Computed values

GGA-PBE predicts that trigonal ordered Sn0.125Si0.875C in P3m1, no. 156 (+4.5% shear strain between [11-20] and [0001]) has a calculated band gap of 0.69 eV.
r²SCAN predicts that trigonal HgPbSeTe in P3m1, no. 156 has a calculated lowest direct bandgap of 0.555 eV.